Simulation summary

Calculations on Sn$_3$Se$_2$Te (C2/c) with TASK (remark: doubtful: the gap is so narrow that the bands may be inverted) yield a hole effective mass (harmonic mean over directions) of 0.049 m_0. With PBEsol+U, we obtain for Mg$_2$HgZnTe$_4$ (I$\bar{4}$2m) a hole effective mass (harmonic mean over directions) of 0.235 m_0. With sX-LDA, we obtain for In2Ga2AsP2Sb (P2) a hole effective mass (harmonic mean over directions) of 0.099 m_0 and an energy of mixing ΔE$_{mix}$ (reference states: In$_2$Ga$_2$P$_3$Sb and In$_2$Ga$_2$As$_3$Sb, both in space group Cmm2) of 1.927 meV/atom. With PBEsol, we obtain for MgTiRhIn (F$\bar{4}$3m) a hole effective mass (harmonic mean over directions) of 0.938 m_0, a Hill-averaged shear modulus G$_H$ of 38.33 GPa, an E$_{VRH}$ of 104.7 GPa, a single-crystal elastic constant C11 of 150.5 GPa and a single-crystal elastic constant C12 of 119.7 GPa.